First-principles data

Calculations on cleavage along a (111) plane doped with Mo at Co sites in cobalt disilicide (space group Fm-3m, no. 225) (fluorite lattice, Mo sheet at 2.05 per nm² = 1 per 4 2D primitive cells, neutral cell, interplanar spacing at the cut 1.53 Å, Si termination on both cleaved faces) with r2SCAN meta-GGA yield a rigid separation energy in the large-separation limit of 3.351 J/m². With r2SCAN meta-GGA, we obtain for cleavage along a (0001) plane doped with Au at Ru sites in ruthenium (space group P6_3/mmc, no. 194) (Au areal density 3.95 nm⁻², i.e. 1 per 4 in-plane primitive cells, uncharged cell, interlayer spacing 2.13 Å at the cut) an unrelaxed separation energy at an opening displacement of 0.25 Å of 0.427 J/m², an unrelaxed separation energy at an opening displacement of 0.45 Å of 1.058 J/m², an unrelaxed separation energy at an opening displacement of 0.51 Å of 1.260 J/m², an unrelaxed separation energy at an opening displacement of 0.65 Å of 1.727 J/m², an unrelaxed separation energy at an opening displacement of 0.9 Å of 2.500 J/m² and an unrelaxed separation energy at an opening displacement of 1.4 Å of 3.641 J/m². With r2SCAN meta-GGA, we obtain for cleavage along the (100) plane of aluminum phosphide (space group F-43m, no. 216) (cleaved between atomic layers 1.37 Å apart, one surface Al-terminated and the other P-terminated) an unrelaxed separation energy at an opening displacement of 1.05 Å of 2.724 J/m², an unrelaxed separation energy at an opening displacement of 1.4 Å of 3.696 J/m², an unrelaxed separation energy at an opening displacement of 1.9 Å of 4.516 J/m², an unrelaxed separation energy at an opening displacement of 2.6 Å of 4.957 J/m² and an unrelaxed separation energy at an opening displacement of 3.6 Å of 5.183 J/m². Calculations on cleavage along the (10-10) plane of zinc sulfide (space group P6_3mc, no. 186) (wurtzite, cleaved across the 2.20 Å interlayer spacing, mixed Zn/S termination on both faces) with r2SCAN meta-GGA yield an unrelaxed separation energy at an opening displacement of 1.4 Å of 1.352 J/m², an unrelaxed separation energy at an opening displacement of 1.9 Å of 1.558 J/m², an unrelaxed separation energy at an opening displacement of 2.6 Å of 1.685 J/m², an unrelaxed separation energy at an opening displacement of 3.6 Å of 1.742 J/m² and a rigid separation energy in the large-separation limit of 1.765 J/m². With r2SCAN meta-GGA, we obtain for cleavage along the (111) plane of beryllium telluride (space group F-43m, no. 216) (cleaved between atomic layers 2.45 Å apart, one surface Be-terminated and the other Te-terminated) (remark: may depend on the slab's thickness) a rigid separation energy in the large-separation limit of 2.580 J/m². With r2SCAN meta-GGA, we obtain for cleavage along a (100) plane doped with Hf at Cu sites in copper (space group Fm-3m, no. 225) (Hf areal density 3.92 nm⁻², i.e. 1 per 4 in-plane primitive cells, uncharged cell, interlayer spacing 1.79 Å at the cut) an unrelaxed separation energy at an opening displacement of 0.25 Å of 0.253 J/m², an unrelaxed separation energy at an opening displacement of 0.45 Å of 0.667 J/m², an unrelaxed separation energy at an opening displacement of 0.61 Å of 1.044 J/m², an unrelaxed separation energy at an opening displacement of 0.65 Å of 1.139 J/m², an unrelaxed separation energy at an opening displacement of 0.9 Å of 1.712 J/m² and an unrelaxed separation energy at an opening displacement of 1.4 Å of 2.602 J/m². Calculations on cleavage through a sheet of Li on Mo sites in the (100) plane of Mo (space group Im-3m) (2.52 Li per nm² or 1 per 4 primitive cells of the plane, neutral cell, cut between atomic planes 1.58 Å apart) with r2SCAN meta-GGA (remark: r2SCAN probably overstates the clean faces' magnetism) yield an unrelaxed separation energy at an opening displacement of 0.25 Å of 0.382 J/m², an unrelaxed separation energy at an opening displacement of 0.45 Å of 1.024 J/m², an unrelaxed separation energy at an opening displacement of 0.61 Å of 1.620 J/m², an unrelaxed separation energy at an opening displacement of 0.65 Å of 1.771 J/m², an unrelaxed separation energy at an opening displacement of 0.9 Å of 2.682 J/m² and an unrelaxed separation energy at an opening displacement of 1.4 Å of 4.130 J/m². Calculations on cleavage along the (210) plane of zirconium nitride (space group Fm-3m, no. 225) (zirconium and nitrogen in the top layer of each fracture surface, split between planes spaced 1.03 Å apart) with r2SCAN meta-GGA (remark: r2SCAN probably overstates the clean faces' magnetism) yield an unrelaxed separation energy at an opening displacement of 0.15 Å of 0.169 J/m², an unrelaxed separation energy at an opening displacement of 0.3 Å of 0.569 J/m², an unrelaxed separation energy at an opening displacement of 0.45 Å of 1.079 J/m², an unrelaxed separation energy at an opening displacement of 0.53 Å of 1.368 J/m², an unrelaxed separation energy at an opening displacement of 0.6 Å of 1.621 J/m² and an unrelaxed separation energy at an opening displacement of 0.8 Å of 2.312 J/m². Calculations on cleavage along the (100) plane of cadmium selenide (space group F-43m, no. 216) (cleaved between atomic layers 1.53 Å apart, one surface Se-terminated and the other Cd-terminated) with r2SCAN meta-GGA yield an unrelaxed separation energy at an opening displacement of 1.05 Å of 1.195 J/m², an unrelaxed separation energy at an opening displacement of 1.4 Å of 1.731 J/m², an unrelaxed separation energy at an opening displacement of 1.9 Å of 2.282 J/m², an unrelaxed separation energy at an opening displacement of 2.6 Å of 2.650 J/m² and an unrelaxed separation energy at an opening displacement of 3.6 Å of 2.800 J/m². With r2SCAN meta-GGA, we obtain for cleavage along the (101) plane of dititanium nitride (space group P4_2/mnm, no. 136) (anti-rutile-type structure, cut between atomic planes 1.05 Å apart, with Ti outermost on both sides) (remark: r2SCAN probably overstates the clean faces' magnetism) an unrelaxed separation energy at an opening displacement of 1.05 Å of 3.257 J/m², an unrelaxed separation energy at an opening displacement of 1.4 Å of 4.067 J/m², an unrelaxed separation energy at an opening displacement of 1.9 Å of 4.609 J/m², an unrelaxed separation energy at an opening displacement of 2.6 Å of 5.008 J/m², an unrelaxed separation energy at an opening displacement of 3.6 Å of 5.293 J/m² and a rigid separation energy in the large-separation limit of 5.449 J/m². With r2SCAN meta-GGA, we obtain for cleavage along a (10-10) plane doped with Mn at Ta sites in tantalum nitride (space group P-6m2, no. 187) (WC prototype, Mn coverage 2.95 nm⁻², i.e. 1 Mn per 4 primitive in-plane cells, charge-neutral supercell, cut through an interplanar gap of 1.70 Å, one face N-terminated and the other Ta-terminated) (remark: r2SCAN probably overstates the clean faces' magnetism) an unrelaxed separation energy at an opening displacement of 0.25 Å of 0.583 J/m², an unrelaxed separation energy at an opening displacement of 0.45 Å of 1.505 J/m², an unrelaxed separation energy at an opening displacement of 0.53 Å of 1.908 J/m², an unrelaxed separation energy at an opening displacement of 0.65 Å of 2.511 J/m², an unrelaxed separation energy at an opening displacement of 0.9 Å of 3.647 J/m² and an unrelaxed separation energy at an opening displacement of 1.4 Å of 4.992 J/m².